amorphous ternary oxide containing gallium and zinc in a mole ratio of 1 to 1, O atom (bonded to 2 Ga and 1 Zn; 3.09 Å from the defect) at an O vacancy (charge 0; the missing O was bonded to 1 Ga and 3 Zn; nearest metals Zn at 1.5 Å, Ga at 1.7 Å, Zn at 1.8 Å, Zn at 2.5 Å and Ga at 3.3 Å) / HSE06 on r2SCAN geometries (remark: such values missed their lab check; a learned potential made the glass) / quadrupole coupling C_Q of ¹⁷O: -4.53 MHz
gaseous AlMe2(NHtBu)⁻, doublet, anion of: (tert-butylamido)dimethylaluminium / ωB97X-D3(BJ) (remark: the ion is at best metastable) / Hirshfeld charge on the Al atom: 0.09 e / Hirshfeld charge on each methyl ligand: -0.35 e / Hirshfeld charge on the tert-butylamido ligand: -0.40 e / Hirshfeld spin population on the Al atom: 0.69 / Hirshfeld spin population on each methyl ligand: 0.08 / Hirshfeld spin population on the tert-butylamido ligand: 0.13
bixbyite indium(III) oxide (No. 206), F_i–Ge_In pair, most stable geometry for each charge state / r2SCAN (remark: not checked against measurements) / lowest principal value of the elastic dipole (positive if it expands the crystal) (charge 0): -9.4 eV / middle principal value of the elastic dipole (positive if it expands the crystal) (charge 0): -4.5 eV / highest principal value of the elastic dipole (positive if it expands the crystal) (charge 0): -0.6 eV
amorphous SiO2 slab with 4.1 Si-bound CH3 groups per nm² of surface, etch step (*O)3Si(CH3) + HCl(g) → (*O)3SiCl + CH4(g) (HCl replacing CH3), reacting Si initially has nearest neighbors O at 1.62, 1.64 and 1.67 Å and C at 1.85 Å and loses its bond to the one at 1.85 Å, 1.45 nm² cell / HSE06-D3(BJ)//r2SCAN+rVV10 (remark: one patch of a glass that a learned potential made; one site of one small amorphous model) / computed gap of the thin slab with its surface states (before the step): 6.96 eV / highest occupied level of the slab (before the step, relative to vacuum): -7.94 eV / lowest unoccupied level of the slab (before the step, relative to vacuum): -0.98 eV / computed gap of the thin slab with its surface states (at the transition state): 6.07 eV
[Ta(C2O4)(OH)4]⁻ dissolved in water, distorted octahedral, singlet, ligand bound by 2 carboxyl O; ligand, in any protonation state: oxalate / B3LYP-D4/C-PCM with no outer waters / shortest bond length from Ta to the ligand's carboxyl O: 2.127 Å / longest bond length from Ta to the ligand's carboxyl O: 2.175 Å / shortest bond length from Ta to hydroxide: 1.918 Å / longest bond length from Ta to hydroxide: 1.955 Å
amorphous-phase InGaZnO4, O atom (bonded to 1 Ga and 2 Zn; 1.71 Å from the defect) at interstitial H (charge -1; as a hydroxyl; nearest metals Ga at 2.4 Å, Ga at 2.4 Å, Zn at 2.6 Å, Zn at 3.1 Å and Zn at 3.1 Å) / LAK on r2SCAN geometries (remark: such values missed their lab check; a learned potential made the glass; metals trap two of the electrons, and in HSE06 such forms are almost never as stable as charge +1; includes a lasting rearrangement of the glass) / quadrupole coupling C_Q of ¹⁷O: 3.02 MHz
Ge(100)-(2×1) with coadsorbed SH and H (one pair per dimer, all SH along one edge of the dimer row), band of the torsion of SH bonded to Ge (one mode per cell), simulation cell of 1.3 nm² / r2SCAN+rVV10 (remark: not checked against measurements; this method's intensities are noisy on Si and Ge, and weak ones by twofold or more) / infrared intensity (per cell, field normal to the surface): 0.1 km/mol
Nb on Ti's site in amorphous Ti42C17N41, mean over sites / RPBE on r2SCAN geometries (remark: not checked against measurements; a learned potential made the glass) / substitution energy (against bulk Nb and bulk Ti): 0.92 eV
zinc-doped ZrO2 in the polar Pca2_1 phase, Zn on 3.12% of cation sites with compensating V_O on 1.56% of O sites, stress-free, Zr31ZnO63 SQS supercell, one configuration / PBEsol (remark: not checked against measurements) / Hill bulk modulus: 198 GPa / Hill shear modulus: 95 GPa
interstitial O in amorphous In-Zn oxide (In:Zn = 2:1), at a site where it rests at charge 0 as a peroxide ion, with O bonded to In at 2.21 Å, In at 2.27 Å, In at 2.27 Å, and O bonded to In at 2.09 Å, In at 2.36 Å, In at 2.64 Å / r2SCAN (remark: a learned potential made the glass; not checked against measurements, and a related check on crystals missed; a single hole may be bound too weakly; one site in one model) / transition level below conduction band (0/-1): 0.56 eV / transition level below conduction band (-1/-2): 0.76 eV / transition level above valence band (0/-1): 0.39 eV / transition level above valence band (-1/-2): 0.18 eV
CF3C(O)CCO/Ir(211) adsorption system / RPBE//rev-vdW-DF2 (remark: the same calculation in rev-vdW-DF2 missed its lab check) / formation energy (against H2O(g), CH4(g), HF(g) and H2(g)): 8.38 eV
H diffusion along the Σ9 (114)[1-10] symmetric tilt grain boundary in bcc Mo / RPBE (remark: the same calculation in r2SCAN missed its lab check) / activation energy including any defect formation (along [1-10]): 0.24 eV / activation energy including any defect formation (along [22-1]): 0.93 eV / activation energy in the easiest direction minus the bulk's: 0.08 eV / activation energy in the easiest direction minus the bulk's, plus the segregation energy: -0.76 eV
non-crystalline SiOCN with 11 atom % H (represented by Si40O40N18C10H14), one HF molecule, most stable site in a single supercell, center 2.18 Å from the nearest unperturbed host atom, shortest guest–host distance d(H–O) = 1.50 Å / r2SCAN on r2SCAN+rVV10 geometries (remark: not checked against measurements; the glass is a bond-switching model; for the intact gas, which may also react with the glass) / solution energy (from the free gas, negative if bound): -0.63 eV
fcc Ir(100) surface covered by a thin IrO2 layer quenched from the melt, layer with 43 atoms nm⁻², mean of 2 structures, cell cross-section 118 Å² / r2SCAN + Boltzmann transport (remark: this method missed its lab check; a learned potential made the layer) / diffuseness 1 - p of electron scattering (share of drift momentum lost, 0 if specular): 0.907 / added resistivity times thickness per surface of a thick film: 6.72 μΩ cm nm
SiCl2N(CH3)2* → N(CH3)2* + SiCl2* step on the Ni-terminated (100) facet of δ-Ni2Si, indexed with b < a < c / harmonic transition-state theory on RPBE//rev-vdW-DF2 / log10 of the forward rate constant in s⁻¹ (200 °C): 0.6 / log10 of the forward rate constant in s⁻¹ (300 °C): 2.8 / log10 of the forward rate constant in s⁻¹ (400 °C): 4.4 / log10 of the backward rate constant in s⁻¹ (300 °C, per site at unit coverages): 7.0
AlN(0001) with NH2 and NH3 coadsorbed on first-layer Al at fractional coverages of 0.75 and 0.25, respectively, etch step *Al + *NH2 + HF(g) + HF(g) → *Al-F + HF(g) + NH3(g) (HF turning NH2 into NH3, with a second HF as the proton's relay), in-plane cell area of 1.00 nm² / rev-vdW-DF2//r2SCAN+rVV10 (remark: not checked against measurements; a higher saddle may lie on the way; the polar slab has an unscreened field; the saddle covers only a later part of the step) / activation barrier (from the start of the path): 1.81 eV / transition-state energy (relative to the separated reactants): 0.21 eV